Computed values

TiTaIrNi5 [Pmm2], -1.5% biaxial strain in the (010) plane; HSE06; electronic density of states near the Fermi level (within about 0.2 eV): 0.213 states/eV per atom; E(ε) − E(0): 6.977 meV per atom; mean in-plane stress (negative in compression): -6.399 GPa